{"formula": "Au3In2Bi2", "sg": "#12", "case": "(110) slab, 4.1 Å film", "xc": "HSE06", "density of states within about 0.2 eV of the Fermi level [states/eV per atom]": 0.442}
{"formula": "HfZr2NbN4", "sg": "#123", "case": "(110) slab, 11.2 Å film", "xc": "PBEsol", "density of states within about 0.2 eV of the Fermi level [states/eV per atom]": 0.318}
{"formula": "V8N", "sg": "#136", "case": "(100) slab, 8.6 Å film", "xc": "HISS", "density of states within about 0.2 eV of the Fermi level [states/eV per atom]": 0.581}
{"formula": "ScZrN2", "sg": "P4/mmm", "xc": "PBEsol", "density of states within about 0.2 eV of the Fermi level [states/eV per atom]": 0.223, "mean Fermi velocity [10⁵ m/s]": 8.884}
{"formula": "BaTaSe3", "sg": "#194", "xc": "r2SCAN", "density of states within about 0.2 eV of the Fermi level [states/eV per atom]": 0.330}
{"formula": "TiRuRhZn", "sg": "#216", "case": "(110) slab, 4.3 Å film", "xc": "HSE06", "density of states within about 0.2 eV of the Fermi level [states/eV per atom]": 0.509}
{"formula": "MgHfZn", "case": "(100) film, about 8 Å thick, with In for the outermost Mg", "xc": "WC", "density of states within about 0.2 eV of the Fermi level [states/eV per atom]": 0.776}
{"formula": "CrAl4", "sg": "I4/m", "case": "(100) surface, 9.7 Å film", "xc": "r2SCAN", "density of states within about 0.2 eV of the Fermi level [states/eV per atom]": 0.385, "spin polarisation near the Fermi level [%]": -10.28, "largest spin moment on one atom [μB]": 3.558}
{"formula": "LaRhPdSi2", "sg": "I-4m2", "case": "(100) surface, 6.2 Å film", "xc": "r2SCAN", "density of states within about 0.2 eV of the Fermi level [states/eV per atom]": 0.637}
{"formula": "Mg5Bi", "sg": "#189", "case": "(10-10) slab, 4.8 Å film", "xc": "rMS-RPBEl", "remark": "doubtful", "density of states within about 0.2 eV of the Fermi level [states/eV per atom]": 0.734}
{"formula": "Sc4SiSe3", "sg": "#139", "xc": "PBEsol", "density of states within about 0.2 eV of the Fermi level [states/eV per atom]": 0.398, "shear modulus (Hill average) [GPa]": 55.11, "Young's modulus (Hill average) [GPa]": 136.9, "elastic constant C11 [GPa]": 221.5, "elastic constant C12 [GPa]": 25.76, "elastic constant C13 [GPa]": 27.35}
{"formula": "Au2SnBi", "sg": "#59", "xc": "PBEsol", "density of states within about 0.2 eV of the Fermi level [states/eV per atom]": 0.406}
{"formula": "PtCuAl", "sg": "#216", "xc": "LDA", "density of states within about 0.2 eV of the Fermi level [states/eV per atom]": 0.355, "mean Fermi velocity [10⁵ m/s]": 8.664}
{"formula": "SrAg2GaSi", "sg": "#107", "case": "(100) slab, 4.4 Å film", "xc": "PBEsol", "remark": "doubtful", "density of states within about 0.2 eV of the Fermi level [states/eV per atom]": 0.447}
{"formula": "MgLaYAl", "sg": "#216", "xc": "v2-sregTM", "density of states within about 0.2 eV of the Fermi level [states/eV per atom]": 0.644, "mean Fermi velocity [10⁵ m/s]": 2.978}
{"formula": "TiAl3N4", "sg": "#139", "case": "(100) slab, 4.1 Å film", "xc": "HSE06", "density of states within about 0.2 eV of the Fermi level [states/eV per atom]": 0.218}
{"formula": "Ir2AuSi2", "sg": "I4/mmm", "case": "(101) surface, 10.4 Å film", "xc": "r2SCAN", "density of states within about 0.2 eV of the Fermi level [states/eV per atom]": 0.260}
{"formula": "IrRh", "sg": "Pmmn", "case": "(110) surface, 6.6 Å film", "xc": "r2SCAN", "density of states within about 0.2 eV of the Fermi level [states/eV per atom]": 1.316}
{"formula": "Mg3Y3Au2Ga", "sg": "#189", "case": "(10-10) slab, 19.7 Å film", "xc": "HSE06", "remark": "doubtful", "density of states within about 0.2 eV of the Fermi level [states/eV per atom]": 0.532}
{"formula": "LuFe2Si2", "sg": "#139", "case": "(100) slab, 7.7 Å film", "xc": "PBEsol", "density of states within about 0.2 eV of the Fermi level [states/eV per atom]": 0.907, "spin polarisation near the Fermi level [%]": -40.47, "largest spin moment on one atom [μB]": 1.677}
{"formula": "NbNi3", "case": "(0001)-oriented slab, about 13 Å thick, with Ta for the outermost Nb", "xc": "PBEsol", "density of states within about 0.2 eV of the Fermi level [states/eV per atom]": 0.498}
{"formula": "CoNi2Sn4", "sg": "#12", "case": "(001) slab, 10.0 Å film", "xc": "GAM", "density of states within about 0.2 eV of the Fermi level [states/eV per atom]": 0.569}
{"formula": "NbV4Pt5", "sg": "P4/mmm", "xc": "HISS", "density of states within about 0.2 eV of the Fermi level [states/eV per atom]": 0.429}
{"formula": "Y2Ni2Ga", "sg": "Immm", "case": "(100) surface, 6.2 Å film", "xc": "r2SCAN", "density of states within about 0.2 eV of the Fermi level [states/eV per atom]": 0.786}
{"formula": "Ag3Te2", "sg": "#113", "xc": "r2SCAN", "density of states within about 0.2 eV of the Fermi level [states/eV per atom]": 0.779}
{"formula": "In2CoNiSb2", "sg": "R3m", "case": "(11-20) surface, 4.3 Å film", "xc": "vdW-DF-C09", "density of states within about 0.2 eV of the Fermi level [states/eV per atom]": 0.769}
{"formula": "D019 WIr3", "sg": "#194", "xc": "optB88-vdW", "density of states within about 0.2 eV of the Fermi level [states/eV per atom]": 0.557}
{"formula": "Sc4Ru3Fe", "sg": "#139", "case": "(100) slab, 11.2 Å film", "xc": "HSE06", "density of states within about 0.2 eV of the Fermi level [states/eV per atom]": 0.384, "largest spin moment on one atom [μB]": 3.381}
{"formula": "Mg4IrCu2", "case": "(0001)-oriented slab, about 14 Å thick (on the ordered crystal's own axes), with Al for the outermost Mg", "xc": "HSE06", "density of states within about 0.2 eV of the Fermi level [states/eV per atom]": 0.395}
{"formula": "SrScIn", "case": "(100)-oriented slab, about 7 Å thick (on the ordered crystal's own axes), with Al for the outermost In", "xc": "HSEsol", "density of states within about 0.2 eV of the Fermi level [states/eV per atom]": 0.656}
{"formula": "Y5AuSe4", "sg": "#87", "case": "(100) slab, 4.5 Å film", "xc": "HSE06", "remark": "doubtful", "density of states within about 0.2 eV of the Fermi level [states/eV per atom]": 0.519}
{"formula": "AuCu2Zn", "case": "(110)-oriented slab, about 9 Å thick ({101} on the underlying tetragonal axes)", "xc": "r2SCAN", "remark": "doubtful", "density of states within about 0.2 eV of the Fermi level [states/eV per atom]": 0.299}